Calculated properties

Task: estimate the r2SCAN meta-GGA result for CuGaSe4Si in No. 82.
Answer: √⟨u_c²⟩ of Se at 298 K 0.103 angstrom and square root of the mean-square displacement (MSD) of Se along an axis normal to c at 298 K 0.098 angstrom

Task: estimate the r2SCAN+rVV10 result for AgAlTe4Zn2 in No. 121.
Answer: √⟨u_c²⟩ of Ag at 298 K 0.153 angstrom, square root of the mean-square displacement (MSD) of Ag along an axis normal to c at 298 K 0.152 angstrom, √⟨u_c²⟩ of Zn at 298 K 0.132 angstrom, square root of the mean-square displacement (MSD) of Zn along an axis normal to c at 298 K 0.129 angstrom, √⟨u_c²⟩ of Al at 298 K 0.107 angstrom and square root of the mean-square displacement (MSD) of Al along an axis normal to c at 298 K 0.114 angstrom

Task: estimate the r2SCAN meta-GGA result for RbHB2P2O9 in P21/c.
Answer: root mean square displacement (RMSD) of Rb along the crystallographic a axis at 298 K 0.160 angstrom, rms displacement of Rb along the b axis at 298 K 0.152 angstrom, √⟨u_c²⟩ of Rb at 298 K 0.168 angstrom, root mean square displacement (RMSD) of H along the crystallographic a axis at 298 K 0.164 angstrom, rms displacement of H along the b axis at 298 K 0.165 angstrom and √⟨u_c²⟩ of H at 298 K 0.134 angstrom

Task: estimate the r2SCAN+U result for CrMn2O6Sb in No. 14.
Answer: root mean square displacement (RMSD) of Sb along the crystallographic a axis at 298 K 0.053 angstrom, rms displacement of Sb along the b axis at 298 K 0.052 angstrom, √⟨u_c²⟩ of Sb at 298 K 0.053 angstrom, root mean square displacement (RMSD) of O along the crystallographic a axis at 298 K 0.079 angstrom, rms displacement of O along the b axis at 298 K 0.080 angstrom and √⟨u_c²⟩ of O at 298 K 0.083 angstrom

Task: estimate the r2SCAN+rVV10 result for AgP2ScSe6 in No. 163.
Answer: √⟨u_c²⟩ of Ag at 298 K 0.267 angstrom, square root of the mean-square displacement (MSD) of Ag along an axis normal to c at 298 K 0.250 angstrom, √⟨u_c²⟩ of Sc at 298 K 0.133 angstrom, square root of the mean-square displacement (MSD) of Sc along an axis normal to c at 298 K 0.105 angstrom, √⟨u_c²⟩ of P at 298 K 0.114 angstrom and square root of the mean-square displacement (MSD) of P along an axis normal to c at 298 K 0.100 angstrom

Task: estimate the r2SCAN meta-GGA result for AsCu3S2Se2 in No. 5.
Answer: root mean square displacement (RMSD) of Se along the crystallographic a axis at 298 K 0.102 angstrom, rms displacement of Se along the b axis at 298 K 0.101 angstrom, √⟨u_c²⟩ of Se at 298 K 0.099 angstrom, root mean square displacement (RMSD) of S along the crystallographic a axis at 298 K 0.101 angstrom, rms displacement of S along the b axis at 298 K 0.100 angstrom and √⟨u_c²⟩ of S at 298 K 0.101 angstrom

Q: What does r2SCAN+rVV10 give for chromium diselenide in No. 194?
A: The √⟨u_c²⟩ of Cr at 298 K is 0.089 angstrom, the square root of the mean-square displacement (MSD) of Cr along an axis normal to c at 298 K is 0.081 angstrom, the √⟨u_c²⟩ of Se at 298 K is 0.088 angstrom and the square root of the mean-square displacement (MSD) of Se along an axis normal to c at 298 K is 0.089 angstrom.

Q: What does r2SCAN meta-GGA give for AsBaCdF in No. 129?
A: The √⟨u_c²⟩ of F at 298 K is 0.118 angstrom and the square root of the mean-square displacement (MSD) of F along an axis normal to c at 298 K is 0.113 angstrom.

Q: What does r2SCAN meta-GGA give for CaGe3 in No. 139?
A: The √⟨u_c²⟩ of Ca at 298 K is 0.095 angstrom, the square root of the mean-square displacement (MSD) of Ca along an axis normal to c at 298 K is 0.113 angstrom, the √⟨u_c²⟩ of Ge at 298 K is 0.103 angstrom and the square root of the mean-square displacement (MSD) of Ge along an axis normal to c at 298 K is 0.111 angstrom.

Task: estimate the r2SCAN meta-GGA result for B4Rh5Sr2 in No. 69.
Answer: root mean square displacement (RMSD) of B along the crystallographic a axis at 298 K 0.076 angstrom, rms displacement of B along the b axis at 298 K 0.087 angstrom and √⟨u_c²⟩ of B at 298 K 0.071 angstrom

Task: estimate the r2SCAN meta-GGA result for dithorium oxide phosphate in No. 64.
Answer: root mean square displacement (RMSD) of Th along the crystallographic a axis at 298 K 0.075 angstrom, rms displacement of Th along the b axis at 298 K 0.066 angstrom, √⟨u_c²⟩ of Th at 298 K 0.070 angstrom, root mean square displacement (RMSD) of P along the crystallographic a axis at 298 K 0.082 angstrom, rms displacement of P along the b axis at 298 K 0.072 angstrom and √⟨u_c²⟩ of P at 298 K 0.069 angstrom

Task: estimate the r2SCAN meta-GGA result for perovskite BiO3Sr.
Answer: root mean square displacement (RMSD) of Sr along the crystallographic a axis at 298 K 0.096 angstrom, rms displacement of Sr along the b axis at 298 K 0.091 angstrom, √⟨u_c²⟩ of Sr at 298 K 0.099 angstrom, root mean square displacement (RMSD) of Bi along the crystallographic a axis at 298 K 0.073 angstrom, rms displacement of Bi along the b axis at 298 K 0.069 angstrom and √⟨u_c²⟩ of Bi at 298 K 0.072 angstrom

Q: What does r2SCAN+U give for F7K2Mn2Rb in No. 139?
A: The √⟨u_c²⟩ of Rb at 298 K is 0.116 angstrom, the square root of the mean-square displacement (MSD) of Rb along an axis normal to c at 298 K is 0.117 angstrom, the √⟨u_c²⟩ of K at 298 K is 0.109 angstrom, the square root of the mean-square displacement (MSD) of K along an axis normal to c at 298 K is 0.165 angstrom, the √⟨u_c²⟩ of Mn at 298 K is 0.093 angstrom and the square root of the mean-square displacement (MSD) of Mn along an axis normal to c at 298 K is 0.084 angstrom.

Task: estimate the r2SCAN+rVV10 result for CsEuBr3 in Pnma.
Answer: root mean square displacement (RMSD) of Br along the crystallographic a axis at 298 K 0.212 angstrom, rms displacement of Br along the b axis at 298 K 0.207 angstrom and √⟨u_c²⟩ of Br at 298 K 0.223 angstrom

Task: estimate the r2SCAN+rVV10 result for GaRhSe3 in No. 62.
Answer: root mean square displacement (RMSD) of Se along the crystallographic a axis at 298 K 0.097 angstrom, rms displacement of Se along the b axis at 298 K 0.087 angstrom and √⟨u_c²⟩ of Se at 298 K 0.100 angstrom

Q: What does r2SCAN meta-GGA give for Y3TaO7 in P-1?
A: The root mean square displacement (RMSD) of Y along the crystallographic a axis at 298 K is 0.064 angstrom, the rms displacement of Y along the b axis at 298 K is 0.067 angstrom, the √⟨u_c²⟩ of Y at 298 K is 0.072 angstrom, the root mean square displacement (RMSD) of Ta along the crystallographic a axis at 298 K is 0.053 angstrom, the rms displacement of Ta along the b axis at 298 K is 0.060 angstrom and the √⟨u_c²⟩ of Ta at 298 K is 0.058 angstrom.